Simulation summary

amorphous Ga-Zn oxide (Ga:Zn = 2:1), O atom (bonded to 3 Ga; 2.60 Å from the defect) at an O vacancy holding one H (charge +1; as H on metal; the missing O was bonded to 2 Ga and 1 Zn; nearest metals Ga at 1.7 Å, Zn at 1.8 Å, Ga at 3.0 Å, Zn at 3.3 Å and Ga at 3.5 Å) by LAK on r2SCAN geometries (remark: such values missed their lab check; a learned potential made the glass) -> quadrupole coupling C_Q of ¹⁷O 4.55 MHz
non-crystalline Ga-Zn oxide of metal composition Ga:Zn = 1:2, O atom (bonded to 2 Ga and 2 Zn; 3.26 Å from the defect) at interstitial H (charge -1; as a hydroxyl; nearest metals Ga at 2.4 Å, Ga at 2.6 Å, Zn at 2.6 Å, Zn at 2.8 Å and Zn at 3.0 Å) by HSE06 on r2SCAN geometries (remark: such values missed their lab check; a learned potential made the glass; metals trap two of the electrons, and in HSE06 such forms are almost never as stable as charge +1; the sign means little, as η is near 1) -> quadrupole coupling C_Q of ¹⁷O -1.56 MHz